Calculated properties

With rev-vdW-DF2, we obtain for Ta in place of one Si atom 5.1 Å below the Si-terminated C49-TiSi2(021) surface (axes a < c < b) (remark: the real surface would probably be partly covered by its own adatoms) a height of Ta above the clean surface's top atoms of -4.95 Å, a displacement of Ta from the lattice site of 0.14 Å, a distance from Ta to the nearest Si of 2.59 Å, a distance from Ta to the nearest Ti of 2.69 Å, a Bader charge of Ta of 0.47 e and a largest displacement of a host atom of 0.20 Å.